Calculated properties

| formula | system | functional | remark | mean energy of the minority-spin V d level in the valence band (above the valence band edge) [eV] | bottom of the minority-spin V d level in the valence band (above the valence band edge) [eV] | top of the minority-spin V d level in the valence band (above the valence band edge) [eV] | filling of the minority-spin V d level in the valence band [%] | share on V of the minority-spin V d level in the valence band [%] |
|---|---|---|---|---|---|---|---|---|
| 2H-phase WSe2 (P63/mmc) with 12.5% substitution of V for W (dopant density 2.0×10²¹ cm⁻³) | layered bulk, periodic dopants (q = 0), undoped r2SCAN+rVV10 cell, w/o SOC | LAK on r2SCAN+rVV10 geometries | not checked against measurements | -0.46 | -0.93 | 0.06 | 52 | 28 |